{"compound": "MgSiAsP", "space_group": "C2", "system": "C2 order", "method": "HSE", "crystallographic density Dx [g cm⁻³]": 2.993, "average nearest-neighbor distance [Å]": 2.354, "unit-cell parameter a [Å]": 8.215, "length of lattice vector b [Å]": 10.40, "unit-cell edge length c [Å]": 8.223, "interaxial angle β in the conventional cell [deg]": 90.01}
{"compound": "intermetallic LaCoBi2", "space_group": "P4/nmm", "method": "GGA-PBEsol", "crystallographic density Dx [g cm⁻³]": 10.19, "average nearest-neighbor distance [Å]": 2.915, "unit-cell parameter a [Å]": 4.523, "unit-cell edge length c [Å]": 9.813, "average Bi-site bond length (first coordination sphere) [Å]": 3.110}
{"compound": "ZrSnPtSe6 (zirconium tin platinum selenide)", "space_group": "P3m1", "method": "r2SCAN+D3(BJ)", "crystallographic density Dx [g cm⁻³]": 6.673, "average nearest-neighbor distance [Å]": 2.636, "unit-cell parameter a [Å]": 3.771, "unit-cell edge length c [Å]": 17.76, "average distance from the Zr site to its 6 nearest neighbors [Å]": 2.688}
{"compound": "intermetallic Co2Pt7", "space_group": "P-31m", "method": "GGA-PBEsol", "crystallographic density Dx [g cm⁻³]": 19.23, "average nearest-neighbor distance [Å]": 2.653, "unit-cell parameter a [Å]": 4.721, "unit-cell edge length c [Å]": 6.638, "average distance from the Co site to its 12 nearest neighbors [Å]": 2.688}
{"compound": "Sr4Li4AsPBi2", "space_group": "P-6m2", "method": "r²SCAN", "crystallographic density Dx [g cm⁻³]": 4.761, "average nearest-neighbor distance [Å]": 2.905, "unit-cell parameter a [Å]": 4.656, "unit-cell edge length c [Å]": 16.76, "average distance from the Li site to its 3 nearest neighbors [Å]": 2.688}
{"compound": "intermetallic RuZn7", "space_group": "Fm-3m", "system": "-2% uniaxial strain along [001]", "method": "r²SCAN", "crystallographic density Dx [g cm⁻³]": 8.460, "average nearest-neighbor distance [Å]": 2.674, "shortest bond length from Ru to its first coordination sphere [Å]": 2.674, "longest Ru bond length in the first coordination shell [Å]": 2.712, "average strain perpendicular to the loading direction [%]": 0.834}
{"compound": "NbIrPb", "space_group": "F-43m", "method": "HSE", "crystallographic density Dx [g cm⁻³]": 13.35, "average nearest-neighbor distance [Å]": 2.709, "unit-cell parameter a [Å]": 6.257, "average distance from the Pb site to its 4 nearest neighbors [Å]": 2.709}
{"compound": "Cd3Be5S4Se4", "space_group": "P3m1", "method": "r²SCAN", "crystallographic density Dx [g cm⁻³]": 4.363, "average nearest-neighbor distance [Å]": 2.258, "unit-cell parameter a [Å]": 3.764, "unit-cell edge length c [Å]": 25.64, "average distance from the Be site to its 4 nearest neighbors [Å]": 2.245}
{"compound": "CdPb3S2SeTe", "space_group": "I4mm", "method": "r²SCAN", "crystallographic density Dx [g cm⁻³]": 7.282, "average nearest-neighbor distance [Å]": 2.812, "unit-cell parameter a [Å]": 6.074, "unit-cell edge length c [Å]": 24.84, "average Cd-site bond length (first coordination sphere) [Å]": 2.629}
{"compound": "Zr2V2Ge3 (zirconium vanadium germanide)", "space_group": "C2/m", "method": "r²SCAN", "crystallographic density Dx [g cm⁻³]": 7.001, "average nearest-neighbor distance [Å]": 2.588, "unit-cell parameter a [Å]": 10.31, "length of lattice vector b [Å]": 3.627, "unit-cell edge length c [Å]": 6.900, "interaxial angle β in the conventional cell [deg]": 112.6}
{"compound": "C18H14O2Te2", "space_group": "P-1", "method": "r2SCAN+D3(BJ)", "crystallographic density Dx [g cm⁻³]": 2.061, "average nearest-neighbor distance [Å]": 1.186, "unit-cell parameter a [Å]": 4.036, "length of lattice vector b [Å]": 10.45, "unit-cell edge length c [Å]": 10.73, "average distance from the Te site to its 2 nearest neighbors [Å]": 2.072}
{"compound": "C8H10INO", "space_group": "P-1", "method": "HSE06+D3", "crystallographic density Dx [g cm⁻³]": 1.977, "average nearest-neighbor distance [Å]": 1.184, "unit-cell parameter a [Å]": 5.094, "length of lattice vector b [Å]": 9.293, "unit-cell edge length c [Å]": 9.974, "average distance from the I site to its 2 nearest neighbors [Å]": 2.529}
{"compound": "Ba3 O2 P2 Se6", "space_group": "P-3m1", "method": "r²SCAN", "crystallographic density Dx [g cm⁻³]": 4.454, "average nearest-neighbor distance [Å]": 2.136, "unit-cell parameter a [Å]": 7.271, "unit-cell edge length c [Å]": 7.978, "average Se-site bond length (first coordination sphere) [Å]": 2.210}
{"compound": "intermetallic Sr2AgBi", "space_group": "P4/mmm", "system": "P4/mmm order with 67% unlike pairs", "method": "r²SCAN", "crystallographic density Dx [g cm⁻³]": 6.284, "average nearest-neighbor distance [Å]": 3.485}
{"compound": "FeV2TeSe5", "space_group": "Cm", "method": "rVV10", "crystallographic density Dx [g cm⁻³]": 5.804, "average nearest-neighbor distance [Å]": 2.479, "unit-cell parameter a [Å]": 12.94, "length of lattice vector b [Å]": 3.299, "unit-cell edge length c [Å]": 10.22, "interaxial angle β in the conventional cell [deg]": 116.9}
{"compound": "intermetallic CaScTl6", "space_group": "P4/mmm", "method": "r²SCAN", "crystallographic density Dx [g cm⁻³]": 10.28, "average nearest-neighbor distance [Å]": 3.300, "unit-cell parameter a [Å]": 4.724, "unit-cell edge length c [Å]": 9.494, "average distance from the Tl site to its 12 nearest neighbors [Å]": 3.346}
{"compound": "Hf4N (hafnium nitride)", "space_group": "Cmce", "method": "r²SCAN", "crystallographic density Dx [g cm⁻³]": 13.14, "average nearest-neighbor distance [Å]": 2.218, "unit-cell parameter a [Å]": 6.369, "length of lattice vector b [Å]": 11.24, "unit-cell edge length c [Å]": 5.139, "average Hf-site bond length (first coordination sphere) [Å]": 2.217}
{"compound": "NbCo2Pb", "space_group": "Fm-3m", "method": "r²SCAN", "crystallographic density Dx [g cm⁻³]": 11.35, "average nearest-neighbor distance [Å]": 2.708, "unit-cell parameter a [Å]": 6.254, "average distance from the Pb site to its 8 nearest neighbors [Å]": 2.708}
{"compound": "O5 Se1 Y2", "space_group": "Aem2", "method": "r2SCAN+D3(BJ)", "crystallographic density Dx [g cm⁻³]": 4.911, "average nearest-neighbor distance [Å]": 1.916, "unit-cell parameter a [Å]": 10.67, "length of lattice vector b [Å]": 15.87, "unit-cell edge length c [Å]": 5.380, "average Y-site bond length (first coordination sphere) [Å]": 2.177}
{"compound": "intermetallic CoPd3", "space_group": "P63/mmc", "method": "r²SCAN", "crystallographic density Dx [g cm⁻³]": 11.08, "average nearest-neighbor distance [Å]": 2.677, "unit-cell parameter a [Å]": 5.417, "unit-cell edge length c [Å]": 4.459, "average distance from the Co site to its 12 nearest neighbors [Å]": 2.709}
{"compound": "Ta2TiNb3C6 (tantalum titanium niobium carbide)", "space_group": "P3m1", "method": "r²SCAN", "crystallographic density Dx [g cm⁻³]": 7.594, "average nearest-neighbor distance [Å]": 2.071, "unit-cell parameter a [Å]": 3.412, "unit-cell edge length c [Å]": 16.49, "average distance from the Nb site to its 4 nearest neighbors [Å]": 2.087}
{"compound": "C1 Hf4 N4 Nb1", "space_group": "R3m", "method": "r²SCAN", "crystallographic density Dx [g cm⁻³]": 12.60, "average nearest-neighbor distance [Å]": 2.246, "unit-cell parameter a [Å]": 3.196, "unit-cell edge length c [Å]": 39.10, "average distance from the Hf site to its 6 nearest neighbors [Å]": 2.259}
{"compound": "intermetallic Ti8Pb", "space_group": "I4/mmm", "method": "r²SCAN", "crystallographic density Dx [g cm⁻³]": 6.060, "average nearest-neighbor distance [Å]": 2.825, "unit-cell parameter a [Å]": 9.076, "unit-cell edge length c [Å]": 3.926, "average distance from the Pb site to its 12 nearest neighbors [Å]": 3.009}
{"compound": "Mg2AgAuSe4", "space_group": "Cmmm", "method": "r²SCAN", "crystallographic density Dx [g cm⁻³]": 5.906, "average nearest-neighbor distance [Å]": 2.502, "unit-cell parameter a [Å]": 7.024, "length of lattice vector b [Å]": 13.95, "unit-cell edge length c [Å]": 3.842, "average Se-site bond length (first coordination sphere) [Å]": 2.646}